Calculated properties

[rSCAN] BiGaMnTe4, nanosheet (remark: doubtful): work function φ = 5.03 eV
[revPBE] BrOV, nanosheet, ε_biax = +1% in plane: work function φ = 5.09 eV
[RPBE] HfSe3TeZr, nanosheet, ε_biax = +0.5% in plane (remark: doubtful): work function φ = 4.77 eV
[PBEsol] MoNb2S8Sn, nanosheet: work function φ = 5.97 eV
[MS2] NbMoS4, sheet, +2% biaxial strain in its plane: work function φ = 6.21 eV
[r2SCAN] Se4SnTa, nanosheet, +3% uniaxial strain along the shortest lattice vector: work function φ = 5.36 eV
[LDA] ReSSe, nanosheet, lattice parameters set to VSSe values: work function φ = 4.64 eV
[PBEsol] LaTe6Y, nanosheet: work function φ = 4.91 eV
[PBEsol] SbSe4V, nanosheet: work function φ = 5.25 eV
[RPBE] NiO, sheet: work function φ = 4.43 eV
[r2SCAN] Se2Ta, nanosheet, +0.75% uniaxial strain along the shortest lattice vector: work function φ = 5.55 eV
[PBE+D4] AgGaSSe, sheet (remark: doubtful): work function φ = 5.84 eV